CsO₂Y [R-3m, #166] was studied in SG4, where its computed E_gap equals 2.5 eV.

Within MS-B86bl, Ga₄SeTe₃ [Pm, #6] is found to have a harmonic mean of the directional hole effective masses of 0.156 m_0.

Ba2AuN [R3m] was studied in HSE, where its computed E_gap equals 1.5 eV.

Mo₂Si [P-31m, #162] was studied in GGA-PBEsol, where its lowest optical-branch frequency at the BZ center (negative for an imaginary mode) equals -36.67 cm-1.